Computed values

MnCl2 [P-3m1], on the lattice of NiCl2 | LDA | maximum local spin moment: 4.402 μB